Simulation summary

compound & method & remark & result & expt. \\
\hline
amorphous Ti0.6Zr0.4O2 on a 3C-SiC substrate & dielectric-dependent PBE0 & a learned potential made the glass; this method failed its lab check & calculated electronic band gap of the insulating layer 4.968 eV & - \\
orthorhombic Na3AgO2(001) on top of tetragonal BiOF(001) & r2SCAN+rVV10 & - & ideal work of separation 0.54 J/m2; minimum interfacial distance 2.17 Å; dipole potential step across the interface -0.90 eV & - \\
I4/mcm Zr2Ni(110) on Pbcn W2C(010) & r2SCAN+rVV10 & - & ideal work of separation 5.13 J/m2; minimum interfacial distance 2.25 Å; contact potential difference -1.21 eV & - \\
tetragonal TeO2(110) on top of cubic PbSe(111) & r2SCAN+rVV10 & - & ideal work of separation 0.69 J/m2; minimum interfacial distance 2.33 Å; dipole potential step across the interface -0.16 eV & - \\
F-43m ZnS(110) on I-42d CuGaS2(110) & r2SCAN+rVV10 with dielectric-dependent hybrid r2SCAN band edges & - & valence band offset (ZnS relative to CuGaS2) -1.24 eV & - \\
cubic Fe3O4(100) on top of tetragonal BaTiO3(100) & r2SCAN+rVV10 & - & minimum interfacial distance 1.92 Å; dipole potential step across the interface -0.80 eV & - \\
I4/mmm La2BiO2(101) on F-43m ZnS(110) & r2SCAN+rVV10 with HSE06 band edges & this method failed a lab check: a barrier's change between two metals on one substrate & barrier height ΦBn 0.89 eV; barrier height ΦBp 2.52 eV & - \\
Pm-3m Ba3SnO(100) on P63/mmc Dy(10-10) & r2SCAN+rVV10 & - & ideal work of separation 1.49 J/m2; minimum interfacial distance 3.04 Å; contact potential difference -0.48 eV & - \\
GaAs0.25P0.75/AlAs0.3125P0.6875, coherently strained to (001)-oriented GaP & HSE06 + SOC & - & conduction band offset (AlAs0.3125P0.6875 relative to GaAs0.25P0.75) -0.584 eV; valence band offset (GaAs0.25P0.75 relative to AlAs0.3125P0.6875) 0.539 eV; calculated band gap of GaAs0.25P0.75 1.987 eV; calculated band gap of AlAs0.3125P0.6875 1.942 eV & - \\
TaN(10-11) [P-62m] on top of eulytite-type Bi4Ge3O12(110) & r2SCAN+rVV10 & this method failed a lab check: work of separation & ideal work of separation 1.86 J/m2 & - \\
β-AlGaO3/β-Al0.5In0.25Ga1.25O3, coherently strained to (010)-oriented β-AlGaO3 & a dielectric-dependent hybrid + SOC & this method failed a lab check: barrier for holes & valence band offset (β-AlGaO3 relative to β-Al0.5In0.25Ga1.25O3) -0.185 eV & - \\
InAs(001) with a W5Si3 overlayer & r2SCAN with HSE06 band edges & this method failed its lab check & barrier height ΦBn -0.29 eV; barrier height ΦBp 0.53 eV & - \\
monoclinic NbTe2(20-1) on top of trigonal CaZn2As2(0001) & r2SCAN+rVV10 & this method failed a lab check: work of separation & ideal work of separation 0.43 J/m2 & - \\
Sb(0001) on TiO2(100) (rutile structure) & r2SCAN+rVV10 & - & interfacial separation 2.89 Å & - \\
cubic GaSb(110) on a zinc-blende ZnTe(110) substrate & r2SCAN+rVV10 with HSE06 band edges & this method missed its lab check & conduction band offset (GaSb relative to ZnTe) -0.63 eV & the interface of GaSb with ZnTe: conduction band offset = 1.25 eV (in size, crystalline ZnTe on GaSb(110), photoemission) \\
tetragonal MnIr(110) on top of hexagonal YCuO2(10-10) & r2SCAN+rVV10 & - & minimum interfacial distance 1.93 Å; dipole potential step across the interface 1.06 eV & - \\
R-3m CuRhO2(10-14) on Cmcm CaSO4(100) & r2SCAN+rVV10 with HSE06 band edges & - & valence band offset (CuRhO2 relative to CaSO4) 2.39 eV; conduction band offset (CuRhO2 relative to CaSO4) -3.54 eV & - \\
Al0.5625Ga0.4375N/Al0.375Ga0.625N, coherently strained to (0001)-oriented GaN & HSE06 + SOC & - & conduction band offset (Al0.375Ga0.625N relative to Al0.5625Ga0.4375N) -0.209 eV; calculated band gap of Al0.5625Ga0.4375N 4.217 eV; calculated band gap of Al0.375Ga0.625N 3.881 eV & - \\
β-Al0.75Ga1.25O3/β-Al0.5Ga1.5O3, coherently strained to (001)-oriented β-Al0.5Ga1.5O3 & a dielectric-dependent hybrid + SOC & this method failed a lab check: barrier for holes & valence band offset (β-Al0.75Ga1.25O3 relative to β-Al0.5Ga1.5O3) -0.086 eV & - \\
crystalline Ti3AlN4/amorphous Al2O3 interface, with 7 O/nm² at the interface & r²SCAN & a learned potential made the glass; this method failed its lab check & gate electrode EWF 5.630 eV & - \\
InAs0.125P0.875/In0.5Al0.5As, coherently strained to (001)-oriented InP & HSE06 + SOC & - & conduction band offset (In0.5Al0.5As relative to InAs0.125P0.875) 0.280 eV; valence band offset (InAs0.125P0.875 relative to In0.5Al0.5As) -0.085 eV; calculated band gap of InAs0.125P0.875 1.234 eV; calculated band gap of In0.5Al0.5As 1.429 eV & - \\
rhombohedral GaF3(10-14) on a cubic PbTe(100) substrate & r2SCAN+rVV10 with HSE06 band edges & - & valence band offset (GaF3 relative to PbTe) -8.11 eV & - \\
triclinic HfZrO4(001) [baddeleyite (001)] with a D022 NbGa3(112) overlayer & r2SCAN+rVV10 with HSE06 band edges & this method failed a lab check: a barrier's change between two metals on one substrate & barrier height ΦBn 1.50 eV; barrier height ΦBp 3.87 eV & - \\
cubic Si(100) on a cubic Ge(100) substrate, fit 2 & r2SCAN+rVV10 with dielectric-dependent hybrid r2SCAN band edges & - & valence band offset (Si relative to Ge) -0.82 eV & the interface of Si with Ge: valence band offset = 0.81 eV (Ge's edge is the higher, (001) face, pseudomorphic, Ge strained to cubic Si, in situ XPS) \\